Simulation summary

Calculations on SrO2 [Cmcm] (+2.25% uniaxial strain along [001]) with r²SCAN yield a longest center-to-vertex distance in the O coordination polyhedron of 1.495 Å and a mean transverse strain ε$_{trans}$ of -0.503 %.
Calculations on MnHfBr6 [R-3] with GGA-PBEsol yield a formation energy per atom of -1.24 eV/atom.
With PET-MAD-S 1.6 (machine-learned potential), we obtain for ordered Zn$_{0.6}$Hg$_{0.4}$Te [R3m] a bulk modulus K of 43 GPa.
With PET-OMAD-S (machine-learned potential), we obtain for Al$_2$BiSbTe$_4$ [P2/m] (remark: without LO-TO splitting) a highest phonon wavenumber at q = 0 (without LO–TO splitting) of 261 cm^-1.
Calculations on CdMg$_3$S$_3$Se [Pmm2] with r²SCAN yield a mass per unit volume of 3.091 g/cm³, a ⟨d$_{NN}$⟩ of 2.483 Å, a lattice parameter a of 4.098 Å, a b-axis lattice constant of 4.098 Å, a c of 11.53 Å and a mean Mg-site bond distance (CN = 4) of 2.493 Å.
Calculations on chlorine [R-3m] with DFT-LDA yield a calculated minimum direct band gap of 0.863 eV.
Calculations on ordered Mg$_{0.5}$Cd$_{0.5}$Se [Cm] (at 1 GPa) with r²SCAN yield an average volume per atom of 27.0 A^3/atom.
Calculations on HfTi$_2$Ir$_9$ [P-3m1] with GGA-PBEsol yield a density of states N(E) averaged over approximately E$_F$ ± 0.4 eV of 0.696 states/eV per atom, a G$_{Hill}$ of 173.6 GPa, an E$_{VRH}$ of 441.4 GPa, a max. Γ phonon freq. (computed cell) of 259.1 cm^-1, an energy of mixing ΔE$_{mix}$ (reference states: TiIr$_3$ and HfIr$_3$, both in space group Pm-3m) of 9.745 meV atom⁻¹ and a Poisson's ratio (Hill) of 0.272.
With HSE, we obtain for ZrAgIn [F-43m] (remark: doubtful: the gap is so narrow that the bands may be crossed or inverted) a calculated minimum direct band gap of 0.250 eV.
Calculations on Sc3MoSn2N2 [P3m1] with MACE-MPA-0 (machine-learned potential) yield a formation energy per atom of -1.00 eV/atom.
Calculations on WTeCl$_4$ [P-1] with rev-vdW-DF2 yield an average volume per atom of 27.6 A^3/atom.
With PET-MAD-S 1.6 (machine-learned potential), we obtain for MgTiRuIr [F-43m] (-1% biaxial strain in the (111) plane) a lowest optical-branch frequency at the BZ center (negative for an imaginary mode) of 173.5 cm^-1.
Calculations on LaRuNi [Imma] with PET-OMat-S (machine-learned potential) yield a G$_{Hill}$ of 33.19 GPa, an E$_{VRH}$ of 90.85 GPa, a Poisson's ratio (Hill) of 0.369, a polycrystalline longitudinal elastic wave velocity v$_l$ of 4.141 km s⁻¹, a polycrystalline transverse sound velocity of 1.889 km s⁻¹ and a θ$_D$^el of 242.9 K.
Calculations on beta-HfMo2O8 [C2/c] (-1% biaxial strain in the (001) plane) with GGA-PBEsol yield a lowest optical-branch frequency at the BZ center (negative for an imaginary mode) of 61.54 cm^-1, an average high-frequency dielectric constant of 4.900 and a n$_{avg}$ (long-wavelength limit, mean over directions) of 2.214.
With LDA (VWN), we obtain for HfVS$_2$Te$_2$ [P-6m2] (on the lattice of HfMoS2Te2) a density of states N(E) averaged over approximately E$_F$ ± 0.2 eV of 0.581 states/eV per atom, a spin polarization near the Fermi level of 11.37 % and a max. atomic spin moment m$_s$ of 0.683 μ_B.
With HSE, we obtain for Zn₄SSeTe₂ [I4̄2m] a calculated bandgap energy of 1.91 eV.